Calculated properties

a thermal average over PBEsol's bands (fitted to HSE06's, with spin-orbit coupling) predicts that InAlAs2 (R3m) (carriers: holes) has a HSE06 hole conductivity mass m*_cond of 0.358 mₑ.